1. KLa2AgS4 (space group Cmcm): r2SCAN+rVV10 mean electron effective mass 0.95 m_e
2. PbUCl6 (space group P-31c): DFT-HSE06 sizes of the largest moments within atomic spheres (U) 1.88 μB
3. Ba2MgAu3Sb4 (space group P-4m2): r2SCAN+rVV10 electrons per atom (filled shells, Ba 5p) 6.0, band centre from the Fermi level (filled shells, Ba 5p) -14.23 eV, electrons per atom (filled shells, Au 5d) 9.7, band centre from the Fermi level (filled shells, Au 5d) -5.05 eV, electrons per atom (filled shells, Sb 5s) 1.8, band centre from the Fermi level (filled shells, Sb 5s) -9.69 eV
4. ordered TiGe0.25Si1.75 (space group P-1): DFT-r2SCAN shear modulus 110 GPa, Young's modulus 259 GPa, Poisson ratio 0.17, density 4.42 g/cm³, hydrostatic bulk modulus 128 GPa, universal anisotropy index 0.28
5. KAlSiO4 (space group P31c): DFT-r2SCAN mean Bader basin volume (K) 19.7 Å³, mean Bader basin volume (Al) 3.5 Å³, mean Bader basin volume (Si) 2.7 Å³, mean Bader basin volume (O) 18.1 Å³
6. CH5FO4PSc (space group P2_12_12_1): r2SCAN+rVV10 hole mass (along c) 3.5 m_e, hole mass (along a) 7.2 m_e, hole mass (along b) 7.3 m_e
7. FeInCr2O8 (space group C2/m): r2SCAN+U field gradient Vzz (Cr) 6.20 ×10²¹ V/m², field gradient's asymmetry (Cr) 0.98, quadrupole coupling size (Cr) 22.5 MHz, highest NQR line (Cr) 12.9 MHz
8. RuI2Br (space group Ama2): r2SCAN+rVV10 states at Fermi level with spin-orbit coupling 0.50 per eV per atom
9. AgBiO3 (space group R-3): DFT-r2SCAN field gradient Vzz (O) -9.99 ×10²¹ V/m², field gradient's asymmetry (O) 0.75, quadrupole coupling size (O) 6.19 MHz, highest NQR line (O) 1.71 MHz
10. Na2CrO4 (space group Cmcm): DFT-r2SCAN bulk modulus 45 GPa
11. Y4Pd2Cu (space group R-3m): DFT-r2SCAN mean Bader basin volume (Y) 18.0 Å³, mean Bader basin volume (Pd) 35.8 Å³, mean Bader basin volume (Cu) 23.4 Å³
12. Cs2HfBr4Cl2 (space group C2/m): r2SCAN+rVV10 electron density of states mass 4.0 m_e, effective density of conduction states at 300 K 2e+20 per cm³, distance to the next conduction band 0.10 eV, hole mass 2.5 m_e, hole density of states mass 5.9 m_e, effective density of valence states at 300 K 3.6e+20 per cm³
13. C8H7N5O2 (space group P-1): r2SCAN+rVV10 shifted to the HSE06 gap refractive index at 589 nm (at 26° from a) 1.50, refractive index at 589 nm (at 32° from b) 1.97, refractive index at 589 nm (at 35° from c) 2.26
14. Y3Cu2Ag (space group P4/mmm): DFT-r2SCAN states at the Fermi level 0.55 per eV per atom
15. Rb2Pb2Si2O7 (space group P-3m1): DFT-r2SCAN electron density of states mass 1.0 m_e, effective density of conduction states at 300 K 2.5e+19 per cm³, distance to the next conduction band 1.92 eV, hole mass 4.0 m_e, hole density of states mass 13 m_e, effective density of valence states at 300 K 1.2e+21 per cm³
16. LiTl2YCl6 (space group P2_1/c): r2SCAN+rVV10 formation energy -2.0 eV/atom